Calculated properties

Si₂Se [Cmcm], temperature: 300, grain: 1 by r2SCAN+rVV10 (remark: without scattering by electrons) -> LTC in the direction of easiest heat flow at 300 K from the phonon Boltzmann equation at the r2SCAN level 31.70 W/(m·K), r2SCAN-BTE orientationally averaged lattice thermal conductivity at 300 K in the isotopically pure limit 21.90 W/(m·K), BTE-calculated LTC along the a axis at 300 K using r2SCAN 26.91 W/(m·K), b-axis lattice thermal conductivity at 300 K from the Boltzmann transport equation with r2SCAN 2.02 W/(m·K), lattice thermal conductivity along the c axis at 300 K (BTE, r2SCAN) 31.70 W/(m·K)
BaMgO₂ (barium magnesium oxide) [P3₁21] by G0W0 from r2SCAN -> hole complexity factor (G0W0) 1.9, single-shot GW effective mass of holes in the lightest direction 4.77 mₑ, hole mass mh at the G_0W_0 level (max. over directions) 10.49 mₑ, assured G₀W₀ valence-band complexity factor 1.9, assured hole density-of-states effective mass (G0W0) 8.77 mₑ
SrZn₂O₃ (strontium zinc oxide) [Immm] by HSE06 -> p-type Fermi surface complexity factor calculated with the HSE06 hybrid functional 5.0, HSE06 hole effective mass along the lightest direction 0.44 mₑ, HSE06-calculated hole mass mh along the highest-mass direction 5.40 mₑ, minimum vertical separation between the two highest valence bands near the VBM (HSE06) 0.64 eV, assured hole complexity factor calculated with the HSE06 hybrid functional 5.0, assured HSE06 hole DOS effective mass 3.23 mₑ
SnCd₂GeP₄ [I4̄] by HSE06 -> computed minimum direct band gap 1.47 eV
N₃H [Cc] by r2SCAN+rVV10 -> bulk modulus K 13 GPa
SmNi₂Ge₂ (samarium nickel germanide) [I4/mmm] by r2SCAN -> volume per atom 16.3 Å³/atom
Zn4SeS3 [Pmm2], temperature: 300 by r2SCAN+rVV10 -> LTC in the direction of easiest heat flow at 300 K from the phonon Boltzmann equation at the r2SCAN level 21.66 W/(m·K), r2SCAN-BTE orientationally averaged lattice thermal conductivity at 300 K in the isotopically pure limit 22.09 W/(m·K), 4-phonon to total scattering rate ratio for heat-carrying modes (phonon BTE, r2SCAN, 300 K) 15.0 %, phonon mean free path at 50% cumulative lattice thermal conductivity at 300 K (BTE, r2SCAN) 251.9 nm, BTE-calculated LTC along the a axis at 300 K using r2SCAN 21.66 W/(m·K), b-axis lattice thermal conductivity at 300 K from the Boltzmann transport equation with r2SCAN 20.25 W/(m·K)
intermetallic Fe₅Co₂(112̄0) [R3̄m] by r2SCAN+rVV10 -> work function Φ 5.00 eV
Bi2CuO4 [P4/ncc] by r2SCAN+U -> max. atomic moment 0.65 Bohr magnetons, μ_0M_s 0.00 T, E(lowest non-FM order) − E(FM) -7 meV per magnetic atom [experimental value: ordered moment 0.63 μB (for Cu, very low temperature)]
Zr3Ta2C5 [R-3m] by r2SCAN -> r2SCAN square-wire resistivity ρ (w = 8 nm, T = 300 K) 42.6 μΩ-cm
intermetallic AgBi₃ [Imm2] by r2SCAN+rVV10 -> Drude plasma frequency for E ∥ a 7.05 eV, ħω_p,b 4.88 eV, unscreened plasma frequency along c 5.67 eV, largest principal value of the plasma frequency tensor 7.05 eV
SrAl₂O₄ (strontium aluminum oxide) [P2₁], (010) facet by r2SCAN+rVV10 -> surface energy σ 1.62 J/m2
Sn₂O₃ (tin oxide) [R3̄] by HSE06 -> computed electronic band gap 3.22 eV
Ti₆SnSb (titanium tin antimonide) [Pm3̄] by r2SCAN -> bulk modulus K 114 GPa
ScOs₃B₄ (scandium osmium boride) [Cmcm] by r2SCAN -> net magnetization 0.00 μ_B/atom
ZnTi₆N₄ (zinc titanium nitride) [Cmcm] by r2SCAN -> density ρ 5.49 g cm⁻³, decomposition energy (negative if stable) 25 meV per atom, cohesion energy 5.96 eV per atom, electronic DOS g(EF) 0.46 per eV per atom